DFT results

1. IrSi3P3 in P1: r²SCAN K$_{0}$ 145 GPa